crystal, case, theory, remark, q_Bader of the reacting O atom at the transition state [e], q_Bader of the reacting H atom at the transition state [e], q_Bader of the reacting Hf atom at the transition state [e], q_Bader of the reacting N atom at the transition state [e]
amorphous SiO2 with 4.1 OH/nm², "reaction O-H* + Hf(NEtMe)4 → O-Hf(NEtMe)3* + HNEtMe (Hf(NEtMe)4 = tetrakis(ethylmethylamido)hafnium) at a full inhibitor layer of (dimethylamino)trimethylsilane (bound by SiMe3(NMe2) + H* → SiC3H9* + C2H7N; 2.8 per nm²), 1.45 nm² cell", r²SCAN+rVV10, an unconfirmed saddle; one patch of a glass that a learned potential made; the slab has a lower form, -1.60, 0.46, 2.43, -1.17